1. Au2AgCuIn2 [P-4m2], neutral Cu interstitial, 24-atom cell, from the pure elements: HSE06 (remark: doubtful: it includes the strain energy of another functional's geometry) E_f -0.4 eV
2. Sr2Mg5In3 [P-4m2], neutral In(Mg) (site 1 of 4), 30-atom cell, from the pure elements: r2SCAN E_f -0.8 eV
3. Ti2MnFeRh2Al2 [P-4m2], neutral Mn(Rh) (site 1 of 2), 32-atom cell, from the pure elements: MACE-MPA-0 (machine-learned potential) E_f 1.1 eV
4. Y3Sc2In2N7 [Imm2], neutral O(i), 28-atom cell, from the pure elements: PBEsol E_f -0.1 eV
5. MgZr3Pt2PdIn2 [Cm], neutral Zr(i), 27-atom cell, from the pure elements: HSE06 (remark: doubtful: it includes the strain energy of another functional's geometry) E_f 3.5 eV
6. Zn3SbI3 [Pm], neutral Vac(I) (site 3 of 3), 28-atom cell, from the pure elements: r2SCAN E_f 3.7 eV
7. La2ScAlO6 [R3], neutral O(i), 30-atom cell, from the pure elements: HSE06 (remark: doubtful: it includes the strain energy of another functional's geometry) E_f 0.6 eV
8. Ga3Al3As2Sb4 [Pmm2], neutral Vac(Al) (next to 2 As and 2 Sb), 24-atom cell, from the pure elements: r2SCAN (remark: doubtful) E_f 2.9 eV